First-principles data

Compound; Symmetry; Case; Method; Remark; Isotropic component of the aluminum-27 hyperfine interaction [MHz]; Axial part b of the aluminum-27 hyperfine interaction (A∥ = A_iso + 2b) [MHz]
aluminum nitride (AlN); -; Ti_Al-Zr_Al complex, charge -1, spin 1/2, about Cs symmetry, nucleus: Al with 4 N at 1.84 to 1.90 Å, 3.27 Å from the atom with the most spin, mean of 2 alike; PBEsol on HSE06 geometries; "the ground state is unsure; the isotropic part lacks core polarization"; 14.9; 0.92
alpha-Al2O3; R-3c; Ca on Al's site next to La on Al's site, charge 0, spin 1/2, about C1 symmetry, nucleus: Al with 6 O at 1.80 to 1.99 Å, 1.96 Å from the atom with the most spin; r2SCAN on HSE06 geometries; the isotropic part lacks core polarization; -13.5; 0.56